Simulation summary

- Rh2 Sn2 Sr1(101) (#139), 4.1 Å film: r2SCAN meta-GGA mean nearest-neighbour distance 2.758 Å, vertical distance between the film's topmost and bottommost nuclei 3.773 Å, shortest interatomic distance 2.572 Å
- Ag2 Au1 Pt1(11-20) (#166), 8.4 Å film: r2SCAN meta-GGA mean nearest-neighbour distance 2.746 Å, vertical distance between the film's topmost and bottommost nuclei 7.151 Å, shortest interatomic distance 2.592 Å
- Cd1 Mg1 Se2(11-20) (#166), 3.9 Å film: r2SCAN meta-GGA mean nearest-neighbour distance 2.533 Å, vertical distance between the film's topmost and bottommost nuclei 2.390 Å, shortest interatomic distance 2.516 Å
- Al2 Si1 Te1(110) (#122), 14.7 Å film: HSE06 hybrid DFT mean nearest-neighbour distance 2.491 Å, vertical distance between the film's topmost and bottommost nuclei 13.36 Å, shortest interatomic distance 2.384 Å
- antifluorite Mg2Ge (Fm-3m), (111) surface, 7.4 Å film: r2SCAN meta-GGA mean nearest-neighbour distance 2.714 Å, vertical distance between the film's topmost and bottommost nuclei 5.134 Å, shortest interatomic distance 2.677 Å
- Al5 Ni2 Ta1(100) (#139), 3.9 Å film: r2SCAN meta-GGA mean nearest-neighbour distance 2.421 Å, vertical distance between the film's topmost and bottommost nuclei 2.239 Å, shortest interatomic distance 2.355 Å
- Bi1 K1 Pb1(10-10) (#186), 12.0 Å film: r2SCAN meta-GGA mean nearest-neighbour distance 3.223 Å, vertical distance between the film's topmost and bottommost nuclei 11.39 Å, shortest interatomic distance 2.994 Å
- Pd2Te (I4/mmm), (001) surface, 16.5 Å film: r2SCAN meta-GGA mean nearest-neighbour distance 2.671 Å, vertical distance between the film's topmost and bottommost nuclei 14.53 Å, shortest interatomic distance 2.579 Å
- Ca1 Co4 La1 P4(101) (#123), 10.6 Å film: r2SCAN meta-GGA mean nearest-neighbour distance 2.318 Å, vertical distance between the film's topmost and bottommost nuclei 9.904 Å, shortest interatomic distance 2.085 Å
- Ag5 Au6 Sn1(010) (#12), 8.7 Å film: r2SCAN meta-GGA mean nearest-neighbour distance 2.796 Å, vertical distance between the film's topmost and bottommost nuclei 7.239 Å, shortest interatomic distance 2.775 Å
- Ba1 Bi1 Li1(100) (#129), 14.9 Å film: DFT (PBEsol) mean nearest-neighbour distance 3.015 Å, vertical distance between the film's topmost and bottommost nuclei 14.57 Å, shortest interatomic distance 2.708 Å
- Al5 Ni1(110) (#123), 5.9 Å film: r2SCAN meta-GGA mean nearest-neighbour distance 2.630 Å, vertical distance between the film's topmost and bottommost nuclei 4.112 Å, shortest interatomic distance 2.374 Å
- Al8 In1(100) (#139), 13.2 Å film: DFT (PBEsol) mean nearest-neighbour distance 2.746 Å, vertical distance between the film's topmost and bottommost nuclei 11.59 Å, shortest interatomic distance 2.600 Å
- B2 N1 P1(100) (#115), 10.1 Å film: r2SCAN meta-GGA mean nearest-neighbour distance 1.691 Å, vertical distance between the film's topmost and bottommost nuclei 9.357 Å, shortest interatomic distance 1.504 Å
- SrSO$_3$ (strontium sulfite) (#11), (010)-oriented surface, 7.9 Å film: r2SCAN meta-GGA mean nearest-neighbour distance 1.728 Å, vertical distance between the film's topmost and bottommost nuclei 7.476 Å, shortest interatomic distance 1.507 Å
- Au1 Sb1 Te1(110) (#15), 12.6 Å film: HSE06 hybrid DFT mean nearest-neighbour distance 2.696 Å, vertical distance between the film's topmost and bottommost nuclei 11.92 Å, shortest interatomic distance 2.667 Å
- Ge1 Si3 W2(010) (#71), 4.0 Å film: r2SCAN meta-GGA mean nearest-neighbour distance 2.506 Å, vertical distance between the film's topmost and bottommost nuclei 2.798 Å, shortest interatomic distance 2.405 Å
- Ag6 Ba2 La1(10-10) (#191), 21.6 Å film: r2SCAN meta-GGA mean nearest-neighbour distance 2.969 Å, vertical distance between the film's topmost and bottommost nuclei 19.21 Å, shortest interatomic distance 2.688 Å
- Mg1 Mn1 P1(100) (#129), 5.6 Å film: r2SCAN meta-GGA mean nearest-neighbour distance 2.441 Å, vertical distance between the film's topmost and bottommost nuclei 3.998 Å, shortest interatomic distance 2.356 Å
- O1 Sr1 Te1 Zn1(11-20) (#186), 8.3 Å film: HSE06 hybrid DFT mean nearest-neighbour distance 2.156 Å, vertical distance between the film's topmost and bottommost nuclei 7.173 Å, shortest interatomic distance 1.836 Å
- As1 La2 P1(11-20) (#166), 6.4 Å film: r2SCAN meta-GGA mean nearest-neighbour distance 2.983 Å, vertical distance between the film's topmost and bottommost nuclei 4.382 Å, shortest interatomic distance 2.945 Å
- Y3Au2Ag3 (P-62m), (10-10) surface, 19.1 Å film: r2SCAN meta-GGA mean nearest-neighbour distance 2.920 Å, vertical distance between the film's topmost and bottommost nuclei 17.43 Å, shortest interatomic distance 2.864 Å
- VB (Pnma), (001) surface, 4.3 Å film: r2SCAN meta-GGA mean nearest-neighbour distance 1.934 Å, vertical distance between the film's topmost and bottommost nuclei 2.973 Å, shortest interatomic distance 1.717 Å
- CaMg4Ag2 (P42/mnm), (001) surface, 11.3 Å film: r2SCAN meta-GGA mean nearest-neighbour distance 2.846 Å, vertical distance between the film's topmost and bottommost nuclei 9.114 Å, shortest interatomic distance 2.758 Å